{"formula": "silyl-transfer reaction W(CH₃)₆ + SiH₄ → W(SiH₃)(CH₃)₅ + CH₄ in the gas phase", "xc": "transition-state theory with Eckart tunneling on ωB97M-V//ωB97X-D3(BJ)", "remark": "not checked against measurements", "log₁₀[k∞(100 °C)/(cm³ molec⁻¹ s⁻¹)]": -22.4, "log₁₀[k∞(200 °C)/(cm³ molec⁻¹ s⁻¹)]": -20.8, "log₁₀[k∞(300 °C)/(cm³ molec⁻¹ s⁻¹)]": -19.6, "log₁₀[k∞(400 °C)/(cm³ molec⁻¹ s⁻¹)]": -18.8}
{"formula": "bimolecular gas-phase exchange Co(CH₂CHCH₂)(CO)₃ + BCl₃ → CoCl(CO)₃ + BCl₂CH₂CHCH₂", "xc": "transition-state theory with Eckart tunneling on ωB97M-V//ωB97X-D3(BJ) (ωB97X-V for some structures)", "remark": "not checked against measurements; part of the path wasn't followed, so the barrier may be higher; needs a change of spin, so may be far slower", "singlet-channel log₁₀[k∞(100 °C)/(cm³ molecule⁻¹ s⁻¹)]": -24.8, "singlet-channel log₁₀[k∞(200 °C)/(cm³ molecule⁻¹ s⁻¹)]": -22.8, "singlet-channel log₁₀[k∞(300 °C)/(cm³ molecule⁻¹ s⁻¹)]": -21.5, "singlet-channel log₁₀[k∞(400 °C)/(cm³ molecule⁻¹ s⁻¹)]": -20.5}
{"formula": "abstraction IrH(CO)₄(g) + NH₂(g) → Ir(CO)₄(g) + NH₃(g)", "xc": "transition-state theory with Eckart tunneling on ωB97M-V//ωB97X-D3(BJ)", "remark": "not checked against measurements; overstated, as the saddle lies below the reactants; strong spin-orbit coupling is left out", "log₁₀[k∞(100 °C)/(cm³ molec⁻¹ s⁻¹)]": -13.3, "log₁₀[k∞(200 °C)/(cm³ molec⁻¹ s⁻¹)]": -13.1, "log₁₀[k∞(300 °C)/(cm³ molec⁻¹ s⁻¹)]": -13.0, "log₁₀[k∞(400 °C)/(cm³ molec⁻¹ s⁻¹)]": -13.0}
{"formula": "O + AlH(CH₃)₂ → OH + AlH(CH₂)(CH₃) (abstraction, gas phase)", "xc": "transition-state theory with Eckart tunneling on PBE0-D3(BJ)//ωB97X-D3(BJ)", "remark": "in ωB97M-V at 300 °C it's limited by collisions, so only an upper bound; overstated, as the saddle lies below the reactants; the pair may be trapped as a complex", "log₁₀[k∞(100 °C)/(cm³ molec⁻¹ s⁻¹)]": -9.2, "log₁₀[k∞(200 °C)/(cm³ molec⁻¹ s⁻¹)]": -9.2, "log₁₀[k∞(300 °C)/(cm³ molec⁻¹ s⁻¹)]": -9.1, "log₁₀[k∞(400 °C)/(cm³ molec⁻¹ s⁻¹)]": -9.1}